| crystal | case | method | remark | result |
|---|---|---|---|---|
| the aqueous equilibrium [Sn(SO4)(H2O)3] + SO4²⁻ ⇌ [Sn(SO4)2]²⁻ + 3 H2O | ligand, in any protonation state: sulfate | DLPNO-CCSD(T)/CBS//B3LYP-D4 plus ωB97M-V/SMD solvation with no outer waters | the same calculation in ωB97M-V/SMD missed its lab check; the method's mean absolute error on like measurements is 9.5 log units | log10 of the binding constant at 25 °C 12.6 |
| ligand substitution [Cr(H3SiO4)(H2O)5]²⁺ + H3SiO4⁻ ⇄ [Cr(H3SiO4)2(H2O)4]⁺ + H2O in aqueous medium | ligand, in any protonation state: silicate | PBE0-D3(BJ)/SMD//B3LYP-D4 with 12 explicit outer waters | the same calculation in ωB97M-V/SMD missed its lab check; the method's mean absolute error on like measurements is 3.3 log units | log10 of the binding constant at 25 °C 5.7 |
| reaction [Pd(H2O)4]²⁺(aq) + Br⁻(aq) ⇌ [PdBr(H2O)3]⁺(aq) + H2O | - | DLPNO-CCSD(T)/CBS//B3LYP-D4 plus ωB97M-V/SMD solvation with no outer waters | the same calculation in ωB97M-V/SMD missed its lab check; the method's mean absolute error on like measurements is 9.5 log units | log10 of the binding constant at 25 °C 18.5 |
| [Sc(H2O)7]³⁺(aq) + C10H12N2O8⁴⁻(aq) ⇌ [Sc(C10H12N2O8)(H2O)]⁻(aq) + 6 H2O | ligand, in any protonation state: ethylenediaminetetraacetate | r²SCAN-D4/SMD//B3LYP-D4 with 12 explicit outer waters | the same calculation in ωB97M-V/SMD missed its lab check; the method's mean absolute error on like measurements is 2.9 log units; a structure keeps a stray imaginary mode | log10 of the binding constant at 25 °C 43.4 |
| formation of [Ce(H2PO2)(H2O)7]²⁺ from [Ce(H2O)8]³⁺ and H2PO2⁻ in aqueous solution with release of H2O | ligand, in any protonation state: hypophosphite | LC-ωPBE-D3(BJ)/SMD//B3LYP-D4 with no outer waters | the same calculation in ωB97M-V/SMD missed its lab check; the method's mean absolute error on like measurements is 10.4 log units | log10 of the binding constant at 25 °C 7.2 |
| formation of [Ga(C3H4N2)3(H2O)3]³⁺ from [Ga(C3H4N2)2(H2O)4]³⁺ and C3H4N2 in water with loss of H2O | ligand, in any protonation state: imidazole | ωB97M-V/SMD//B3LYP-D4 with no outer waters | this method missed its lab check; the method's mean absolute error on like measurements is 9.3 log units | log10 of the binding constant at 25 °C 6.6; standard Gibbs energy of reaction at 25 °C -37.9 kJ/mol |
| displacement of 2 H2O from aqueous [Sn(C2O4)(H2O)2] by C2O4²⁻ to form [Sn(C2O4)2]²⁻ | ligand, in any protonation state: oxalate | r²SCAN-D4/SMD//B3LYP-D4 with no outer waters | the same calculation in ωB97M-V/SMD missed its lab check; the method's mean absolute error on like measurements is 10.1 log units | log10 of the binding constant at 25 °C 13.0 |
| formation of [Co(C3H4N2)2(H2O)4]³⁺ from [Co(C3H4N2)(H2O)5]³⁺ and C3H4N2 in water with loss of H2O | ligand, in any protonation state: imidazole | PBE0-D3(BJ)/SMD//B3LYP-D4 with no outer waters | the same calculation in ωB97M-V/SMD missed its lab check; the method's mean absolute error on like measurements is 10.0 log units; a species may have a lower form | log10 of the binding constant at 25 °C 10.9 |
| the aqueous equilibrium [Sc(H2O)7]³⁺ + C6H4O2²⁻ ⇌ [Sc(C6H4O2)(H2O)4]⁺ + 3 H2O | ligand, in any protonation state: catecholate | PBE0-D3(BJ)/SMD//B3LYP-D4 with no outer waters | the same calculation in ωB97M-V/SMD missed its lab check; the method's mean absolute error on like measurements is 10.0 log units | log10 of the binding constant at 25 °C 39.8 |
| binding of C3H2O4²⁻ to [Au(C3H3O4)(OH)(H2O)2]⁺ in water to give [Au(C3H2O4)2]⁻ and 3 H2O | ligand, in any protonation state: malonate | ωB97M-V/SMD//B3LYP-D4 with 12 explicit outer waters | this method missed its lab check; the method's mean absolute error on like measurements is 2.5 log units | log10 of the binding constant at 25 °C 7.4; standard Gibbs energy of reaction at 25 °C -42.2 kJ/mol |
| [Au(C2H8N2)(H2O)2]³⁺(aq) + C2H8N2(aq) ⇌ [Au(C2H8N2)2]³⁺(aq) + 2 H2O | ligand, in any protonation state: ethylenediamine | DLPNO-CCSD(T)/CBS//B3LYP-D4 plus ωB97M-V/SMD solvation with no outer waters | the same calculation in ωB97M-V/SMD missed its lab check; the method's mean absolute error on like measurements is 9.5 log units | log10 of the binding constant at 25 °C 40.8 |
| binding of C7H3NO4²⁻ to [Cu(H2O)4]⁺ in water to give [Cu(C7H3NO4)(H2O)]⁻ and 3 H2O | ligand, in any protonation state: dipicolinate | ωB97M-V/SMD//B3LYP-D4 with no outer waters | this method missed its lab check; the method's mean absolute error on like measurements is 9.3 log units | log10 of the binding constant at 25 °C 13.1; standard Gibbs energy of reaction at 25 °C -75.1 kJ/mol |